Relaxed structures from a DFT study of Sn on Ga's site near the interface of amorphous Al2O3 on amorphous InGa3Zn2O8

They can include metastable forms and reference structures, such as a clean host or a free molecule. Learned potentials proposed many of the starting structures, and made any amorphous part.

A periodic cell (Al104Ga59In20O316SnZn40, charge -1), relaxed in HSE06:
540
Lattice="11 11 0 -11 11 0 0 0 25.3497" pbc="T T T"
Ga -2.628 3.945 0.223
O -3.125 9.364 0.234
O 7.869 9.373 0.199
Ga -2.631 14.929 0.21
O 0.276 9.911 0.298
O 0.286 20.911 0.262
In 2.534 3.893 0.368
In 2.526 14.924 0.419
O -5.39 7.199 0.693
O 5.623 7.188 0.69
Zn -3.452 11.307 0.693
Zn 7.548 11.325 0.675
Zn -7.401 11.659 0.654
Zn 3.584 11.694 0.678
Ga -1.413 9.088 0.945
Ga -5.458 16.234 0.912
Ga -1.41 20.096 0.89
Ga 3.427 7.328 0.971
Ga 5.543 16.253 0.968
Ga 3.465 18.358 0.985
O -2.059 5.509 1.128
O 3.687 5.461 1.089
O -2.039 16.485 1.103
O 3.687 16.486 1.123
In -0.033 6.202 1.213
O 1.511 7.723 1.17
O -5.202 14.17 1.179
O 5.782 14.205 1.203
In -0.018 17.203 1.19
O 1.524 18.725 1.16
O -1.996 2.87 1.585
O -8.026 13.296 1.627
O -2.037 13.845 1.59
Zn -0.088 13.889 1.649
O 0.35 1.005 1.743
Zn -0.051 2.894 1.651
O -7.705 10.09 1.715
O 2.956 13.316 1.665
O 3.273 10.139 1.754
O 0.323 12.006 1.766
Zn -9.559 9.703 1.879
Zn 1.435 9.702 1.911
O 8.994 10.562 2.096
O 6.282 11.381 2.148
O -2.015 10.547 2.157
O -4.722 11.328 2.172
O 0.731 4.516 2.324
O -1.117 7.799 2.339
O 0.746 15.496 2.286
O -1.129 18.8 2.269
Ga -4.961 13.072 2.591
Ga 6.036 13.112 2.62
O 3.936 7.817 2.717
O -5.007 16.496 2.741
Zn -2.693 17.389 2.727
O -5.014 5.53 2.804
Zn -2.703 6.386 2.776
O -7.046 7.815 2.767
O 7.261 7.998 3.022
O -3.736 7.986 3.122
Ga 10.274 11.4 3.137
Ga 5.626 7.285 3.239
Ga -0.723 11.397 3.175
Zn -2.281 3.624 3.301
Zn -2.33 14.592 3.298
Ga -5.375 7.297 3.394
Ga -7.13 9.845 3.433
In 7.298 10.011 3.383
Ga -8.182 13.002 3.406
Ga 3.857 9.908 3.462
In -3.705 10 3.465
Ga 2.806 13.041 3.451
O 0.377 9.854 3.619
O 0.363 20.845 3.565
O -6.361 13.52 3.816
O 4.634 13.556 3.849
O 0.938 17.756 3.848
O 0.985 6.777 3.91
O 7.277 13.451 3.928
Zn -6.228 15.55 3.85
Zn 4.768 15.596 3.933
Ga -0.31 19.091 3.906
Ga 1.272 4.866 4.045
Ga -0.285 8.093 3.974
O -3.752 13.386 3.955
Ga 1.232 15.84 4.027
O -8.116 11.34 4.084
O 2.861 11.383 4.139
O -1.043 1.858 4.276
O -2.312 5.214 4.311
Zn 2.849 7.179 4.304
O 5.461 9.793 4.319
O -1.06 12.857 4.322
O -2.343 16.2 4.258
Zn 2.787 18.143 4.295
O -5.564 9.706 4.37
O 1.764 2.976 4.5
O 1.713 13.98 4.537
O 3.118 5.231 4.62
O 3.063 16.224 4.608
O 8.6 10.681 4.885
O -8.009 8.909 5.011
O 3.052 8.948 5.016
O -2.364 10.651 4.953
O 5.204 7.229 5.072
Zn -9.369 10.318 5.083
Zn 1.649 10.307 5.139
O -5.84 7.186 5.213
Ga 8.237 12.507 5.242
Ga -2.747 12.475 5.274
Ga -5.537 13.392 5.524
O -1.111 18.96 5.514
Ga 5.402 13.442 5.577
O -5.135 15.21 5.577
O 5.858 15.25 5.646
O -0.966 8.016 5.652
O 0.431 15.731 5.742
Zn -0.355 2.938 5.832
O 0.511 4.708 5.771
Ga 4.822 8.906 5.935
Zn -0.418 13.979 5.89
Ga -6.364 8.839 5.989
O -4.408 12.077 6.112
O 6.577 12.169 6.108
In -3.254 15.972 6.134
In -3.227 4.949 6.2
Zn 4.781 5.868 6.295
In 2.421 3.814 6.434
O -2.285 2.854 6.523
In 2.342 14.911 6.472
Zn 4.741 16.845 6.509
Zn -0.334 17.364 6.532
Zn -0.277 6.314 6.587
In 8.919 9.455 6.575
O -2.361 13.858 6.557
O 0.591 21.331 6.615
In -1.933 9.535 6.71
O 0.593 10.303 6.707
O -6.985 13.395 6.685
O 3.938 13.487 6.705
O 4.585 10.516 6.948
O 6.877 9.06 7.019
O -6.434 10.418 7.009
O -3.93 9.11 7.237
O 0.938 2.482 7.349
O 0.86 13.54 7.436
O -1.876 16.68 7.408
O -1.848 5.707 7.466
O 1.268 7.074 7.519
Ga -4.663 10.788 7.487
Ga 6.382 10.848 7.489
O 1.133 18.162 7.48
O 3.605 5.061 7.606
O -4.732 16.942 7.592
O -4.733 5.928 7.721
O 4.246 8.068 7.659
Zn -9.502 11.608 7.677
Zn 1.437 11.691 7.704
O 3.384 16.191 7.675
O -6.791 8.023 7.818
Ga 0.842 8.783 7.811
Ga 0.657 19.849 7.821
O 8.387 11.201 7.936
O -2.276 11.25 8.067
Ga -6.614 12.881 8.401
Ga 4.341 12.972 8.411
O -1.082 20.135 8.367
Zn 2.905 6.745 8.542
O -0.903 8.911 8.527
Ga 3.871 9.804 8.535
In 7.981 13.229 8.541
In -3.015 13.323 8.6
In 6.149 7.781 8.713
Ga -7.177 9.755 8.664
O -4.89 12.252 8.705
O 6.015 12.284 8.725
Zn 2.68 17.758 8.66
In -4.834 7.787 8.814
O -7.893 11.69 8.84
O 3.065 11.752 8.814
Ga -5.731 15.832 8.835
O 2.096 9.438 8.929
O -9.008 9.455 8.892
Ga 0.3 2.666 9.107
Ga 5.542 15.827 9.111
Ga 0.314 13.772 9.226
Zn -2.2 16.356 9.228
O -3.829 3.999 9.263
Zn -2.163 5.117 9.267
O 0.161 0.781 9.42
O -4.001 15.15 9.379
O -1.368 3.188 9.533
O 5.542 9.75 9.47
Ga 9.531 10.694 9.491
O -5.472 9.756 9.552
O 0.209 11.873 9.641
O -6.64 14.285 9.588
O -1.393 14.288 9.555
O 4.395 14.378 9.595
O 4.603 6.344 9.747
Ga -1.437 10.898 9.728
O 1.487 3.878 9.8
O 1.542 14.971 9.887
O -6.074 6.301 10.04
O -3.2 7.26 9.999
Ga -1.489 7.887 9.966
O -3.48 18.092 10.14
Zn -9.211 10.958 10.283
Zn 1.899 11.041 10.297
O -0.854 6.222 10.366
Zn 6.272 11.299 10.524
O 8.233 11.929 10.451
O -2.774 12.011 10.543
O -1.028 17.314 10.483
Zn -4.699 11.267 10.566
O 2.096 17.869 10.656
Ga 2.944 3.221 10.77
O 2.148 6.883 10.795
Ga 3.043 14.399 10.851
O -1.159 20.475 10.893
O -1.233 9.472 11.008
Ga -1.983 18.787 11.004
O -8.009 9.779 11.243
Zn -4.038 16.332 11.184
In 0.633 16.427 11.213
In 0.738 5.273 11.26
O 2.932 9.845 11.345
O -8.626 12.61 11.43
Ga 3.918 6.299 11.511
O 2.446 12.758 11.491
In -1.82 2.417 11.666
In -1.794 13.503 11.74
Zn -3.145 6.221 11.797
Ga 4.457 17.34 11.82
Ga 2.209 19.28 11.879
O 3.137 4.553 12.006
Ga 2.162 8.366 11.997
O -0.03 3.353 12.145
O -5.654 12.009 12.075
O 5.361 11.983 12.092
O -0.007 14.538 12.1
O 3.646 15.621 12.102
O -2.729 4.359 12.19
O -2.826 15.255 12.169
O 5.536 5.861 12.273
Zn -7.314 11.123 12.449
O -0.558 0.625 12.487
O -4.889 6.843 12.485
Zn 3.666 11.218 12.491
Ga 1.072 1.422 12.777
O -0.646 12.006 12.824
Ga 1.106 12.543 12.809
O -2.326 19.306 12.787
Ga -0.889 20.715 12.793
Ga -1.157 9.091 12.859
O -7.465 7.5 12.966
O 3.494 7.518 12.978
O -2.483 7.804 12.986
O 0.595 8.296 13.034
O 0.687 19.46 13.011
Sn 6.553 8.658 13.127
O 0.532 5.567 13.319
O 0.598 16.699 13.305
Zn -6.434 15.531 13.373
O -8.93 11.009 13.526
O 2.011 11.072 13.545
Ga -4.762 12.733 13.477
Ga -4.229 8.21 13.578
Ga 6.341 12.52 13.564
O 8.236 12.947 13.691
O -2.915 12.957 13.666
O 6.136 14.416 13.724
O -4.397 10.006 13.833
O -4.912 14.522 13.847
Zn 4.319 15.033 13.797
Al -3.132 4 13.87
Al 0.125 3.962 13.914
Al -3.137 15.048 13.883
Al 0.167 15.084 13.859
O 6.715 10.566 14.029
O 1.203 2.582 14.131
O 1.388 13.803 14.054
Al 0.701 6.99 14.284
Al 0.699 18.146 14.255
O -1.279 10.001 14.447
O 9.773 10.173 14.599
Ga -1.53 11.909 14.606
O -1.452 14.976 14.601
O -1.478 3.955 14.69
O -3.486 5.549 14.839
Al -7.231 7.49 14.803
Al 3.775 7.482 14.794
O -3.465 16.614 14.777
Ga 9.356 11.953 14.937
O 4.252 5.678 14.991
O 4.253 16.692 14.979
O -5.178 7.605 15.139
O 5.78 7.66 15.065
O -7.545 9.276 15.126
O 3.384 9.28 15.125
O 2.127 6.748 15.222
Al -8.905 10.446 15.161
Al 2.052 10.48 15.177
O -5.459 12.29 15.172
O 2.117 17.806 15.221
O -0.654 18.306 15.34
O -0.638 7.261 15.36
Al -4.48 10.801 15.381
O 5.536 12.45 15.359
O 3.326 14.45 15.539
O 3.274 3.395 15.564
Al -5.084 16.83 15.609
Al -5.103 5.81 15.668
Al 6.473 11.005 15.699
Al -2.221 17.525 15.744
Al 2.611 5.078 15.817
Al -2.202 6.474 15.752
Al 1.519 13.517 15.827
Al 2.556 16.139 15.824
Al 1.613 2.515 15.86
O 0.838 4.264 15.851
Al -1.004 8.982 15.937
O -0.416 12.893 15.898
O 0.842 15.299 15.868
O -2.883 11.32 15.971
Al -0.993 20.007 15.985
O 0.78 20.598 16.046
O -0.471 1.883 16.108
O -2.675 8.205 16.115
O 0.705 9.669 16.059
O -8.658 11.915 16.09
O 2.342 11.962 16.079
Al -6.174 13.727 16.12
O -2.688 19.252 16.106
O 8.098 11.376 16.236
Al 4.793 13.77 16.298
Al -1.126 14.563 16.381
Al -1.103 3.593 16.461
O -5.141 15.16 16.495
O -5.2 9.77 16.583
O 5.72 9.773 16.616
O 5.836 15.185 16.57
Al 6.64 8.224 16.724
Al -4.329 8.206 16.784
Al -6.864 9.316 16.771
Al 4.065 9.299 16.773
O -1.944 16.188 16.923
O -1.924 5.208 16.988
O -6.882 7.602 17.031
O 4.087 7.593 17.022
O -2.831 13.872 16.953
O -2.844 2.921 17.077
O -4.216 6.384 17.216
O -4.223 17.401 17.154
Al -3.613 15.425 17.346
Al -3.616 4.479 17.407
Al -2.935 12.215 17.491
O 2.637 5.288 17.581
O -6.566 12.956 17.645
O 2.642 16.303 17.58
O -8.002 10.179 17.679
O 2.943 10.195 17.665
Al 8.047 12.313 17.717
O 1.667 2.573 17.793
Al 1.194 9.628 17.792
O 4.334 13.015 17.783
O 1.621 13.583 17.778
Al 1.248 20.626 17.775
Al -8.184 12.025 17.912
Al 2.747 12.027 17.945
Al 2.918 6.94 18.147
O -0.716 20.145 18.104
O 1.487 7.962 18.247
O -0.705 9.131 18.154
O -0.587 14.491 18.195
Al 2.936 17.958 18.151
O -0.539 3.511 18.25
Al 1.278 15.348 18.334
O 1.492 18.96 18.252
Al 1.295 4.341 18.361
O -4.352 11.618 18.352
O 6.563 11.642 18.39
Al 0.053 1.813 18.503
O -4.038 8.534 18.511
O 6.93 8.541 18.476
O -1.536 11.843 18.506
Al 0.018 12.826 18.534
O 0.242 5.753 18.647
O -10.002 11.209 18.579
O 0.99 11.232 18.59
O 9.465 11.886 18.641
O 0.22 16.746 18.597
Al -1.441 16.078 18.935
Al -3.653 17.846 18.92
Al -1.418 5.085 18.988
Al -3.637 6.841 18.987
Al -0.147 7.457 18.992
Al -0.153 18.453 18.954
O -3.392 4.811 19.135
O -1.894 6.88 19.132
O -3.396 15.8 19.068
O -1.906 17.883 19.069
Al -5.748 12.566 19.193
Al 5.173 12.559 19.295
Al 6.452 10.047 19.422
Al -4.516 10.069 19.407
Al -1.436 10.277 19.361
Al 9.569 10.262 19.362
O -6.174 9.362 19.65
O 4.79 9.36 19.647
O 3.443 11.911 19.73
O -7.48 11.95 19.658
O 3.555 6.789 19.772
O 3.556 17.794 19.773
O 2 4.253 20.081
O -4.947 6.449 20.123
O 6.061 6.446 20.086
O -4.925 13.919 20.125
O 1.983 15.257 20.064
O 0.607 1.904 20.236
O -2.928 10.103 20.239
O 8.061 10.108 20.224
O 0.571 12.918 20.248
O 6.056 13.912 20.169
Al -9.915 11.161 20.469
Al 1.095 11.175 20.48
Al -4.749 15.706 20.51
Al 6.236 15.707 20.55
Al -5.998 7.844 20.636
Al 4.999 7.832 20.615
O 2.167 9.731 20.604
O -8.79 9.761 20.595
O -5.183 11.473 20.628
O -1.12 4.711 20.71
O 0.276 7.507 20.715
Al 3.843 10.433 20.712
Al -7.113 10.489 20.663
O 5.787 11.463 20.677
O -1.128 15.719 20.662
O 0.276 18.515 20.675
Al 3.046 5.5 20.832
O -0.458 10.357 20.787
Al 3.034 16.503 20.823
O -0.447 21.315 20.783
Al 1.42 3.033 21.242
Al 1.404 14.046 21.241
O 4.475 4.601 21.389
O 4.455 15.605 21.399
Al 1.813 8.155 21.546
Al -4.32 12.825 21.468
Al 6.661 12.814 21.514
Al 0.131 16.841 21.516
Al 1.823 19.163 21.524
Al 0.149 5.828 21.555
O -4.652 8.616 21.599
O 6.348 8.625 21.56
O 1.909 6.263 21.936
O -7.316 8.198 21.877
O 3.69 8.226 21.871
Al -3.285 9.581 21.893
Al 7.705 9.598 21.887
O 1.884 17.258 21.917
O -2.647 13.35 21.965
O 8.339 13.358 21.978
O -3.717 15.883 22.02
O -3.724 4.888 22.052
Al -2.028 15.223 22.134
Al -2.05 4.214 22.153
O -8.206 13.441 22.247
O -9.901 11.419 22.27
O 1.106 11.426 22.274
O 2.772 13.468 22.269
O 0.54 3.991 22.395
O 0.489 14.986 22.38
O -6.988 10.931 22.473
O 3.986 10.93 22.507
Al -0.273 10.196 22.593
Al -6.76 14.377 22.642
Al -0.273 21.191 22.591
O -1.799 9.063 22.717
Al 4.219 14.403 22.674
O -1.81 20.076 22.713
O -1.103 6.034 22.804
O -3.786 11.104 22.849
O -5.274 13.444 22.834
O -1.13 17.043 22.752
O 7.201 11.124 22.853
O 5.706 13.465 22.863
Al -8.422 11.818 23.031
O 0.918 19.844 23.028
O 0.912 8.85 23.05
Al 2.566 11.842 23.056
O -5.909 6.409 23.415
O 5.098 6.422 23.403
Al -4.339 16.778 23.423
Al -4.343 5.784 23.455
Al -1.659 7.486 23.55
Al -6.694 7.929 23.475
Al 4.3 7.936 23.472
Al -5.52 10.816 23.499
Al 5.463 10.83 23.519
Al -2.463 12.367 23.454
Al 8.541 12.392 23.471
Al -1.664 18.486 23.525
O -1.669 3.757 23.937
O -0.966 11.481 23.875
O 10.035 11.494 23.875
O -1.676 14.775 23.929
O -3.333 7.128 24.029
O -3.335 18.123 24.011
Al 0.094 3.981 24.057
O -5.521 9.159 24.131
O 5.477 9.162 24.122
Al 0.09 14.965 24.056
O -6.872 14.489 24.398
O 4.106 14.501 24.429
O -8.019 8.046 24.629
O 2.97 8.04 24.629
O -8.843 11.555 24.683
O 2.142 11.564 24.705
O -4.299 4.605 24.839
Al 1.134 8.416 24.788
Al -5.225 13.584 24.753
Al 5.76 13.608 24.779
O -4.301 15.592 24.809
Al 1.15 19.409 24.767
O -5.82 11.861 24.885
O 5.165 11.878 24.901
O -3.409 12.908 24.856
O 7.581 12.93 24.864
O 0.975 5.161 25
O -0.653 7.727 24.993
Al 6.662 8.198 25.039
O 0.981 16.156 24.977
O -0.641 18.721 24.955
O 0.579 2.607 25.06
Al -4.339 8.204 25.055
O 0.543 13.597 25.071
Al 0.452 0.765 25.22
Al 0.435 11.761 25.24
